First-principles data

* HfO2(-111) (monoclinic, hydroxylated, 2.3 terminal OH nm⁻² + 2.3 bridging OH nm⁻²), N atom (bonded to C and Mo; one of 2 alike) of intact adsorbed Mo(NtBu)2(NMe2)2, areal coverage of 0.57 per square nanometer: r2SCAN on r2SCAN+rVV10 geometries Bader charge on N in the ground state -1.10 e, Bader charge of N with the core hole (hole charge included) -1.05 e, Bader electrons gained by the adsorbate upon core-hole creation (overestimates the charge transfer) 0.20, initial-state ΔBE(N 1s) range across like atoms (max − min) 0.13 eV
* (001)-oriented monoclinic ZrO2 after surface hydroxylation (7.5 × 10¹⁴ OH/cm² in bridging sites), N atom (in C8H26HfN4; bonded to H, 2 C and Hf) of reacted Hf(NMe2)4 (turned into C8H26HfN4 (with H2 from the slab, on O)), areal coverage of 0.93 per square nanometer: r2SCAN on r2SCAN+rVV10 geometries (remark: other products may be lower) Bader charge on N in the ground state -1.21 e, Bader charge of N with the core hole (hole charge included) -1.22 e, Bader electrons gained by the adsorbate upon core-hole creation (overestimates the charge transfer) 0.12